DFT results

crystal, case, functional, remark, electric quadrupole coupling constant C_Q of the ²H nucleus [MHz], η (EFG)
amorphous In-Zn oxide (In:Zn = 2:1), "H atom (neighbours In at 1.98 Å (which has 5 O), In at 2.13 Å (5 O); nearest O at 2.60 and 2.64 Å) at an O vacancy holding one H (charge +1; as H on metal; the missing O was bonded to 3 In and 1 Zn; nearest metals In at 1.9 Å, In at 2.3 Å, In at 2.3 Å, Zn at 2.7 Å and In at 3.3 Å)", HSE06 on r2SCAN geometries, "such values missed their lab check, which had only other elements; a learned potential made the glass", 0.038, 0.33
amorphous In-Ga mixed oxide with a molar In-to-Ga ratio of 2:1, "H atom (of a hydroxyl; nearest O at 0.974 and 1.87 Å; its O has In at 2.19 Å (which has 6 O), In at 2.20 Å (6 O), In at 2.34 Å (4 O)) at interstitial H (charge -1; as a hydroxyl; nearest metals In at 2.5 Å, Ga at 2.6 Å, In at 2.6 Å, In at 2.7 Å and In at 3.3 Å)", r2SCAN meta-GGA, "such values missed their lab check, which had only other elements; a learned potential made the glass; metals trap two of the electrons, and in HSE06 such forms are almost never as stable as charge +1", 0.270, 0.04
amorphous In-Ga-Zn-O (In:Ga:Zn = 1:3:2), "H atom (of a hydroxyl; nearest O at 0.997 and 1.67 Å; its O has Ga at 1.91 Å (which has 4 O), Ga at 1.94 Å (5 O)) at interstitial H (charge +1; as a hydroxyl; nearest metals Ga at 2.4 Å, Ga at 2.5 Å, Ga at 2.5 Å, Zn at 2.6 Å and In at 3.1 Å)", LAK on r2SCAN geometries, "such values missed their lab check, which had only other elements; a learned potential made the glass", 0.195, 0.08
amorphous Ga-Zn mixed oxide with a molar Ga-to-Zn ratio of 1:2, "H atom (of a hydroxyl; nearest O at 0.970 and 2.21 Å; its O has Ga at 1.96 Å (which has 6 O), Zn at 2.07 Å (4 O)) at interstitial H (charge -1; as a hydroxyl; nearest metals Ga at 2.4 Å, Ga at 2.6 Å, Zn at 2.6 Å, Zn at 2.8 Å and Zn at 3.0 Å)", LAK on r2SCAN geometries, "such values missed their lab check, which had only other elements; a learned potential made the glass; metals trap two of the electrons, and in HSE06 such forms are almost never as stable as charge +1", 0.286, 0.02
amorphous In-Ga-Zn-O (In:Ga:Zn = 2:1:3), "H atom (neighbours In at 1.79 Å (which has 4 O), In at 2.31 Å (5 O); nearest O at 2.43 and 2.63 Å) at an O vacancy holding one H (charge +1; as H on metal; the missing O was bonded to 3 In and 1 Zn; nearest metals In at 2.0 Å, Zn at 2.3 Å, In at 2.4 Å, In at 2.5 Å and Zn at 2.8 Å)", LAK on r2SCAN geometries, "such values missed their lab check, which had only other elements; a learned potential made the glass", 0.049, 0.21
amorphous In-Ga-Zn-O (In:Ga:Zn = 2:3:1), "H atom (of a hydroxyl; nearest O at 0.971 and 2.47 Å; its O has Zn at 2.23 Å (which has 5 O), Ga at 2.32 Å (5 O), In at 2.39 Å (6 O), In at 2.45 Å (6 O)) at an O vacancy holding two H (charge +2; as one H on metal and a hydroxyl; the missing O was bonded to 1 In and 2 Ga; nearest metals Ga at 1.9 Å, In at 2.1 Å, Ga at 2.5 Å, In at 3.1 Å and Ga at 3.5 Å)", HSE06 on r2SCAN geometries, "such values missed their lab check, which had only other elements; a learned potential made the glass", 0.288, 0.01
amorphous In-Ga mixed oxide with a molar In-to-Ga ratio of 3:1, "H atom (of a hydroxyl; nearest O at 1.002 and 1.71 Å; its O has Ga at 2.04 Å (which has 5 O), In at 2.17 Å (5 O), In at 2.49 Å (5 O)) at an O vacancy holding two H (charge +2; as one H on metal and a hydroxyl; the missing O was bonded to 3 In and 1 Ga; nearest metals Ga at 2.0 Å, In at 2.1 Å, In at 2.2 Å, In at 2.4 Å and In at 3.6 Å)", r2SCAN meta-GGA, "such values missed their lab check, which had only other elements; a learned potential made the glass", 0.191, 0.05
amorphous Ga-Zn mixed oxide with a molar Ga-to-Zn ratio of 2:1, "H atom (neighbours Ga at 1.56 Å (which has 3 O); nearest O at 2.60 and 2.62 Å) at an O vacancy holding one H (charge -1; as H on metal; the missing O was bonded to 3 Ga; nearest metals Ga at 1.2 Å, Ga at 1.8 Å, Ga at 2.8 Å, Ga at 2.9 Å and Zn at 3.5 Å)", HSE06 on r2SCAN geometries, "such values missed their lab check, which had only other elements; a learned potential made the glass; metals trap two of the electrons", 0.079, 0.02
amorphous In-Ga-Zn oxide (In:Ga:Zn = 4:1:1), "H atom (of a hydroxyl; nearest O at 0.980 and 1.96 Å; its O has Ga at 1.92 Å (which has 5 O), In at 2.08 Å (5 O)) at interstitial H (charge +1; as a hydroxyl; nearest metals Zn at 2.3 Å, Ga at 2.5 Å, In at 2.6 Å, In at 3.4 Å and In at 3.4 Å)", HSE06 on r2SCAN geometries, "such values missed their lab check, which had only other elements; a learned potential made the glass; includes a lasting rearrangement of the glass", 0.246, 0.09
amorphous In-Ga-Zn-O (In:Ga:Zn = 3:1:1), "H atom (neighbours Zn at 1.68 Å (which has 3 O), In at 1.92 Å (5 O); nearest O at 2.70 and 2.81 Å) at an O vacancy holding one H (charge -1; as H on metal; the missing O was bonded to 2 In and 2 Zn; nearest metals Zn at 1.9 Å, In at 2.2 Å, In at 2.3 Å, Zn at 2.3 Å and Zn at 3.0 Å)", r2SCAN meta-GGA, "such values missed their lab check, which had only other elements; a learned potential made the glass; it may ionize in a larger cell; metals trap two of the electrons, and in HSE06 such forms are almost never as stable as charge +1", 0.067, 0.15
amorphous In-Ga-Zn-O (In:Ga:Zn = 3:1:2), "H atom (neighbours Zn at 1.63 Å (which has 3 O), Zn at 1.89 Å (4 O), In at 2.13 Å (5 O); nearest O at 2.37 and 2.84 Å) at an O vacancy holding one H (charge -1; as H on metal; the missing O was bonded to 1 In and 2 Zn; nearest metals Zn at 1.8 Å, Zn at 2.0 Å, In at 2.1 Å, In at 3.3 Å and Ga at 3.4 Å)", r2SCAN meta-GGA, "such values missed their lab check, which had only other elements; a learned potential made the glass; it may ionize in a larger cell; metals trap two of the electrons, and in HSE06 such forms are almost never as stable as charge +1", 0.049, 0.74